Calculated properties

Task: estimate the binary-encounter-Bethe (BEB) theory on G0W0 levels//ωB97X-D3(BJ) result for gaseous GeO2 (name: germanium dioxide) (remark: not checked against measurements).
Answer: σ_ion (total, electron impact, 15 eV) 0.566 Å², σ_ion (total, electron impact, 20 eV) 1.91 Å², σ_ion (total, electron impact, 30 eV) 3.79 Å², σ_ion (total, electron impact, 50 eV) 5.53 Å², σ_ion (total, electron impact, 70 eV) 6.05 Å² and σ_ion (total, electron impact, 100 eV) 6.07 Å²

Q: What does binary-encounter-Bethe (BEB) theory on G0W0 levels//ωB97X-D3(BJ) give for gaseous Si(CF3)Cl3 (name: trichloro(trifluoromethyl)silane) (remark: not checked against measurements)?
A: The σ_ion (total, electron impact, 15 eV) is 0.978 Å², the σ_ion (total, electron impact, 20 eV) is 4.18 Å², the σ_ion (total, electron impact, 30 eV) is 9.57 Å², the σ_ion (total, electron impact, 50 eV) is 14.7 Å², the σ_ion (total, electron impact, 70 eV) is 16.2 Å² and the σ_ion (total, electron impact, 100 eV) is 16.2 Å².